First-principles data

We ran DFT (r2SCAN) on the K2NiF4-type Ba2SnO4(100) surface (t_film = 4.2 Å) and found that its γ_surf is 0.85 J m⁻². We ran PET-MAD-S 1.6 (machine-learned potential) on the Pb3SnS4(010) surface [P21/m] (t_film = 4.1 Å) and found that its γ_surf is 0.19 J m⁻². We ran DFT-PBEsol on the post-perovskite MgSiO3(110) surface (t_film = 5.2 Å) and found that its γ_surf is 1.06 J m⁻². We ran MS0 on the (11-20) surface of CaCu2Si [R-3m] (6.1 Å film) (remark: doubtful: it includes the strain energy of another functional's geometry) and found that its γ_surf is 1.20 J m⁻². When the SrCuMnSe3(010) surface [P21/m] (t_film = 3.9 Å) is calculated with BEEF-vdW (remark: doubtful: it includes the strain energy of another functional's geometry), the γ_surf is 0.28 J m⁻². When the MgPb3S4(10-10) surface [R-3m] (t_film = 3.5 Å) is calculated with DFT-PBEsol, the γ_surf is 0.51 J m⁻². We ran DFT (LDA) on the Cu2Ni3Ge2(10-11) surface [R-3m] (t_film = 10.1 Å) and found that its γ_surf is 2.15 J m⁻². We ran DFT (LDA) on the RbAgGaF6(100) surface [C2] (t_film = 8.6 Å) (remark: doubtful: it includes the strain energy of another functional's geometry) and found that its γ_surf is 0.41 J m⁻². We ran PET-OMat-S (machine-learned potential) on the Pt4Pd5Ge4(101) surface [I4/m] (t_film = 11.1 Å) and found that its γ_surf is 1.03 J m⁻². We ran DFT (r2SCAN) on the Hf3CSb(100) surface [Cmcm] (t_film = 5.2 Å) and found that its γ_surf is 2.19 J m⁻². When the CoPt3Ni2(100) surface [C2/m] (t_film = 12.9 Å) is calculated with hybrid DFT (HSE06) (remark: doubtful: it includes the strain energy of another functional's geometry), the γ_surf is 1.26 J m⁻². When the (010) surface of NbCuTe2 [P21/m] (7.5 Å film) is calculated with r²SCAN+SOC (remark: doubtful: it includes the strain energy of another functional's geometry), the γ_surf is 0.55 J m⁻². We ran DFT (r2SCAN) on the CrIrNi(010) surface [P21/m] (t_film = 10.4 Å) and found that its γ_surf is 2.61 J m⁻². When the Ta8Au(001) surface [I4/mmm] (t_film = 5.1 Å) is calculated with HISS (remark: doubtful: it includes the strain energy of another functional's geometry), the γ_surf is 3.12 J m⁻². When the (010) surface of RhCo4Pt3 [C2/m] (5.3 Å film) is calculated with DFT (r2SCAN), the γ_surf is 2.18 J m⁻². When the (111) surface of L12 TaRh3 [Pm-3m] (17.8 Å film) is calculated with N12-SX (remark: doubtful: it includes the strain energy of another functional's geometry), the γ_surf is 3.03 J m⁻².